bare Rh(111), surface Rh atom (bonded to H and 9 Rh, and to C of the adsorbate; 0.1 Å above the adsorbate-free surface's top heavy atom) beside the adsorbed product of the step AlMe3 → AlMe2* + Me*, coverage 1.01 per nm² by r2SCAN+rVV10 (remark: the product may have lower forms) -> bond length Rh-H 1.85 Å, shortest bond length Rh-Rh 2.63 Å, longest bond length Rh-Rh 2.74 Å, bond length Rh-C (to the adsorbate) 2.35 Å